First-principles data

* TiV3C2Ge2 [P3m1], neutral V vacancy (site 3 of 3), 32-atom cell: DFT (LDA) mean density of states in a window of roughly ±0.4 eV centred on EF 0.561 states/eV per atom
* Pt2Pd5Al [Pbam], neutral Pd-on-Al antisite, 32-atom cell: HISS mean density of states in a window of roughly ±0.4 eV centred on EF 0.687 states/eV per atom
* CrV3 [No. 123], Ti dopant on a vanadium site (Ti_V) (14-fold site), 1 of 24 replaced: DFT-PBEsol mean density of states in a window of roughly ±0.4 eV centred on EF 1.374 states/eV per atom
* L12 Fe3Pt [Pm-3m]: r2SCAN+rVV10 mean density of states in a window of roughly ±0.4 eV centred on EF 0.843 states/eV per atom, spin polarization near the Fermi level -75.07 %, max. atomic spin moment ms 3.079 Bohr magnetons [measured: ordered moment = 2.7 μB (Cu3Au type, for Fe, 4.2 K, atomically ordered)]
* AlMn6V5 [No. 71], neutral vanadium vacancy (Vac_V) (site 1 of 3), periodic cell with 24 atoms: DFT-r2SCAN (remark: doubtful) mean density of states in a window of roughly ±0.4 eV centred on EF 0.576 states/eV per atom, spin polarization near the Fermi level -6.34 %, cell spin magnetic moment 11.55 Bohr magnetons, max. atomic spin moment ms 3.048 Bohr magnetons
* SrMg2PtGe [I4mm], In substituting for Mg, 1 in 10: rVV10 mean density of states in a window of roughly ±0.4 eV centred on EF 0.435 states/eV per atom
* GaIrZr4 [No. 124], neutral Zr on the Ga site (ZrGa), periodic cell with 24 atoms: HISS mean density of states in a window of roughly ±0.4 eV centred on EF 0.832 states/eV per atom
* ordered LaPt2Ge0.5Si1.5 [No. 115]: HISS mean density of states in a window of roughly ±0.4 eV centred on EF 0.381 states/eV per atom